Calculations on the coincidence interface of Si-terminated NiSi2(111) with N-terminated TiN(111) (matched at 7:12 surface cells, rotated by 10.9°, TiN strained by -2.8% and -2.8%) with r2SCAN+rVV10 (remark: not checked against measurements; an idealized interface; a lower structure may exist) yield a W_sep, cleavage plane in NiSi2 behind its interfacial layer of 2.93 J/m2.